Simulation summary

tetragonal (P42/nmc) HfO2 with Al on 12.5% of the cation sites and compensating vacancies on 3.12% of the O sites, with the dopants filling adjacent cation planes in turn, normal to the polar phase's c axis, stress-free, Hf28Al4O62 cell
functional: r²SCAN+rVV10
remark: this method missed its lab check; the tetragonal cell is distorted, and is tetragonal only on average
mean static permittivity (at fixed strain): 25.2
lowest principal static permittivity (at fixed strain): 16.6
middle principal static permittivity (at fixed strain): 26.8
highest principal static permittivity (at fixed strain): 32.3

HfO₂ in the tetragonal P42/nmc structure with Ca replacing 3.12% of the cations, charge-balanced by vacancies on 1.56% of the O sites, epitaxially strained to the (111) plane of the polar phase at -3% biaxial strain, in its own lowest-energy orientation, single Hf₃₁CaO₆₃ SQS
functional: DFT-LDA
remark: the same calculation in r2SCAN+rVV10 missed its lab check; the tetragonal cell is distorted, and is tetragonal only on average
mean static permittivity (at fixed strain): 23.2
static permittivity normal to the film (at fixed strain, with its fourfold axis at about 55° to the film's normal): 24.3
lowest principal static permittivity (at fixed strain): 16.7
middle principal static permittivity (at fixed strain): 24.7
highest principal static permittivity (at fixed strain): 28.3

chromium-doped ZrO₂ in the polar Pca2_1 phase, Cr on 6.25% of cation sites with compensating V_O on 1.56% of O sites, fully relaxed, single Zr₃₀Cr₂O₆₃ SQS
functional: DFT (PBEsol)
mean static permittivity (at fixed strain): 25.8
static permittivity along the long axis a (at fixed strain): 22.1
static permittivity along b (at fixed strain): 27.8
static permittivity along the polar axis c (at fixed strain): 27.6

tetragonal (P42/nmc) HfO2 with uncompensated vacancies on 1.56% of the O sites, stress-free, Hf32O63 cell
functional: HSE06 hybrid DFT
remark: the same calculation in r2SCAN+rVV10 missed its lab check; functionals disagree widely
mean static permittivity (at fixed strain): 77.5
lowest principal static permittivity (at fixed strain): 17.2
middle principal static permittivity (at fixed strain): 105.8
highest principal static permittivity (at fixed strain): 109.6